DFT results

With r²SCAN+rVV10 with HSE06 band edges, we obtain for the cubic LuRh2 (111)/orthorhombic BeSiN2 (010) contact (remark: this method failed a lab check: a barrier's change between two metals on one substrate) an electron barrier of 2.98 eV and a hole barrier of 3.52 eV.

Calculations on a Pt3In/SiGe (110) Schottky contact with r²SCAN with HSE06 band edges (remark: this method failed its lab check) yield an electron barrier of 0.82 eV and a hole barrier of 0.22 eV.